With RPBE, we obtain for W substituting for Si at the coincidence interface of tetragonal WSi2(110) with Si-terminated 3C-SiC(111) (one antisite atom per 0.71 nm², matched at 4:9 surface cells, rotated by 0.2°, SiC strained by -1.7% and -2.5%) (remark: the same calculation in r2SCAN missed its lab check; an idealized interface, with no sites tried inside the SiC) a Rice-Wang change in the work of separation per antisite atom (negative if embrittling) (antisite atom on the WSi2 fracture surface) of -0.09 eV.
With RPBE, we obtain for Al-site Cu at the symmetric tilt grain boundary with (101) boundary plane and [010] tilt axis in θ-CuAl2 (one antisite atom per 0.92 nm²) (remark: not checked against measurements; a lower structure of the clean boundary exists) a Rice-Wang change in the work of separation per antisite atom (negative if embrittling) (antisite atom left where the cleavage finds it) of 0.37 eV.
With PBEsol, we obtain for Ti substituting for Si at the coincidence interface of C54 TiSi2(001) with Ru(0001) (one antisite atom per 0.79 nm², matched at 1:3 surface cells, rotated by 29.9°, Ru strained by 2% and 1.4%, with a the shortest axis and c the longest) (remark: the same calculation in r2SCAN missed its lab check; an idealized interface, with no sites tried inside the Ru; the conductor would break within itself first) a Rice-Wang change in the work of separation per antisite atom (negative if embrittling) (antisite atom on the Ru fracture surface) of -0.04 eV.
With RPBE, we obtain for Ni in place of Al at the Σ = 9 (221) symmetric tilt grain boundary (tilt axis [1-10]) in CsCl-type NiAl (one antisite atom per 0.74 nm²) (remark: not checked against measurements; the cut leaves faces that lie above the crystal's plain ones) a Rice-Wang change in the work of separation per antisite atom (negative if embrittling) (antisite atom at its most stable site on either fracture surface) of 0.00 eV.
Calculations on Ni substituting for Si at the coincidence interface of Pnma NiSi(010) with Ta-terminated WC-type TaN(0001) (one antisite atom per 1.42 nm², matched at 5:19 surface cells, rotated by 7.4°, TaN strained by 3.5% and -3%) with r²SCAN (remark: this method missed its lab check; an idealized interface, with no sites tried inside the TaN; the host has moments that may be an artifact; the conductor would break within itself first) yield a Rice-Wang change in the work of separation per antisite atom (negative if embrittling) (antisite atom on the TaN fracture surface) of 0.78 eV and a change in the work of separation per area (antisite atom on the TaN fracture surface) of 0.09 J/m².